Simulation summary

- A15 Mo3Ir: PBE energy of formation -0.10 eV per atom
- KTl(CO3)2 (space group R-3): r2SCAN+rVV10 energy of formation -1.49 eV per atom
- Mn2NiPd (space group P4/mmm): PBE energy of formation -0.18 eV per atom
- monoclinic Ir2B3 (space group Cm), NSP calculation: r²SCAN energy of formation -0.12 eV per atom
- tetragonal InGaTe2 (space group I4/mcm): PBEsol energy of formation -0.27 eV per atom
- orthorhombic CsTlSnTe3 (space group Cmcm): r2SCAN+rVV10 energy of formation -0.54 eV per atom
- cubic BaAuBi (space group F-43m): r2SCAN+rVV10 energy of formation -0.75 eV per atom
- TlCuMnSe2 (space group I-4m2): r²SCAN energy of formation -0.60 eV per atom
- monoclinic KAgMnO3 (space group P21/m): r2SCAN+U energy of formation -1.44 eV per atom
- orthorhombic W7Ir11Zn2 (space group Pmm2): PBE energy of formation -0.27 eV per atom
- orthorhombic Sc3Ni2Ge3 (space group Cmcm): PBE energy of formation -0.82 eV per atom
- monoclinic AgMnF4 (space group P21/c): r2SCAN+U energy of formation -2.28 eV per atom
- Ca2Pt9B5 (space group P-6m2): r²SCAN energy of formation -0.56 eV per atom
- orthorhombic Y2CrO6 (space group Ccce): r²SCAN energy of formation -3.01 eV per atom
- tetragonal rubidium tetrafluoroaluminate (RbAlF4) (space group P4/mbm): r2SCAN+rVV10 energy of formation -3.70 eV per atom
- rhombohedral lanthanum yttrium oxide (LaYO3) (space group R3c): r²SCAN energy of formation -3.75 eV per atom
- monoclinic Sc2CoSi2 (space group C2/m): r²SCAN energy of formation -0.82 eV per atom
- CsMnAs (space group P4/nmm): r2SCAN+rVV10 energy of formation -0.68 eV per atom
- Ca2MnFeO5 (space group Pnma): r2SCAN+U+rVV10 energy of formation -2.55 eV per atom
- cubic NaZnAl3As4 (space group P-43m): r²SCAN energy of formation -0.45 eV per atom
- orthorhombic MnGa2 (space group Cmmm): r2SCAN+rVV10 energy of formation -0.14 eV per atom
- trigonal KLi2WO3F3 (space group P3): r2SCAN+rVV10 energy of formation -2.76 eV per atom
- monoclinic Ca2Mn3O8 (space group C2/m): PBE energy of formation -2.21 eV per atom
- K3OI (space group Pm-3m): PBE energy of formation -1.25 eV per atom
- cubic Sc4Ir7Ge6 (space group Im-3m): PBE energy of formation -0.84 eV per atom
- orthorhombic PaPd2Ga (space group Pnma): r²SCAN energy of formation -0.65 eV per atom
- tetragonal K3Mn2Cl7 (space group I4/mmm): r2SCAN+U energy of formation -1.95 eV per atom
- PtSc2MoO6 (space group Cmmm): r²SCAN energy of formation -2.46 eV per atom
- tetragonal CrIrPt2 (space group P4/mmm): r²SCAN energy of formation -0.24 eV per atom
- monoclinic ScP2 (space group P21/c): r²SCAN energy of formation -1.05 eV per atom
- hexagonal TlLuSe2 (space group P63/mmc): vdW-DF-cx energy of formation -1.33 eV per atom
- Mn2CoH5O (space group I4mm): r2SCAN+rVV10 energy of formation -0.35 eV per atom